Simulation summary

SnVO4 (space group Cmmm, #65); derived from the RPA on the spins' coupling (on r²SCAN+U's orbitals) (remark: too small to rank the orders); energy gain of the best antiparallel spin arrangement over parallel alignment in the random phase approximation -1 meV per magnetic atom
Sc2Cr2O7 (space group C2/m, #12); derived from the RPA on the spins' coupling (on r²SCAN+U's orbitals); energy gain of the best antiparallel spin arrangement over parallel alignment in the random phase approximation 68 meV per magnetic atom
SrCo2F6 (space group P-31m, #162); derived from the RPA on the spins' coupling (on r²SCAN+U's orbitals) (remark: too small to rank the orders); energy gain of the best antiparallel spin arrangement over parallel alignment in the random phase approximation 0.0 meV per magnetic atom
CdNi2TeO6 (space group R3, #146); derived from the RPA on the spins' coupling (on r²SCAN+U's orbitals); energy gain of the best antiparallel spin arrangement over parallel alignment in the random phase approximation 29 meV per magnetic atom
MnC4N4H20Te2 (space group P-1, #2); derived from the RPA on the spins' coupling (on r²SCAN+U's orbitals) (remark: too small to rank the orders); energy gain of the best antiparallel spin arrangement over parallel alignment in the random phase approximation 1 meV per magnetic atom
SrMoF6 (space group C2/m, #12); derived from the RPA on the spins' coupling (on r²SCAN+U's orbitals) (remark: too small to rank the orders); energy gain of the best antiparallel spin arrangement over parallel alignment in the random phase approximation 0.2 meV per magnetic atom
MnGa2Se4 (manganese gallium selenide) (space group I-4, #82); derived from the RPA on the spins' coupling (on r²SCAN+U's orbitals) (remark: too small to rank the orders); energy gain of the best antiparallel spin arrangement over parallel alignment in the random phase approximation 0.0 meV per magnetic atom
Ca3CoNb2O9 (space group P21/c, #14); derived from the RPA on the spins' coupling (on r²SCAN+U's orbitals) (remark: too small to rank the orders); energy gain of the best antiparallel spin arrangement over parallel alignment in the random phase approximation 1.1 meV per magnetic atom
Ba2FeO3Br (space group P4/nmm, #129); derived from the RPA on the spins' coupling (on r²SCAN+U's orbitals); energy gain of the best antiparallel spin arrangement over parallel alignment in the random phase approximation 132 meV per magnetic atom
NiS3O9 (space group Cc, #9); derived from the RPA on the spins' coupling (on r²SCAN+U's orbitals) (remark: too small to rank the orders); energy gain of the best antiparallel spin arrangement over parallel alignment in the random phase approximation 0.6 meV per magnetic atom
La2Co2O3S2 (space group I4/mmm); derived from the RPA on the spins' coupling (on r²SCAN+U's orbitals); energy gain of the best antiparallel spin arrangement over parallel alignment in the random phase approximation 49 meV per magnetic atom
Li4Fe3Cr3Sb2O16 (space group Cm, #8); derived from the RPA on the spins' coupling (on r²SCAN+U's orbitals); energy gain of the best antiparallel spin arrangement over parallel alignment in the random phase approximation 33 meV per magnetic atom
CrGeSbO6 (space group P42nm, #102); derived from the RPA on the spins' coupling (on r²SCAN+U's orbitals) (remark: too small to rank the orders); energy gain of the best antiparallel spin arrangement over parallel alignment in the random phase approximation 1.7 meV per magnetic atom
CaMnGe2O6 (space group C2/c); derived from the RPA on the spins' coupling (on r²SCAN+U's orbitals); energy gain of the best antiparallel spin arrangement over parallel alignment in the random phase approximation 8 meV per magnetic atom
Ag2Mn2Fe(PO4)3 (space group C2, #5); derived from the RPA on the spins' coupling (on r²SCAN+U's orbitals); energy gain of the best antiparallel spin arrangement over parallel alignment in the random phase approximation 9.3 meV per magnetic atom
ilmenite-type MnSnO3 (space group R-3); derived from the RPA on the spins' coupling (on r²SCAN+U's orbitals); energy gain of the best antiparallel spin arrangement over parallel alignment in the random phase approximation 12 meV per magnetic atom